{"formula": "ZrFeBC", "sg": "P4/nmm", "xc": "r2SCAN", "volume-normalised absorption cross-section of a small spherical particle in water over 400–700 nm [μm²/μm³]": 16, "volume-normalised absorption cross-section of a small spherical particle in water over 700–1350 nm [μm²/μm³]": 4.2}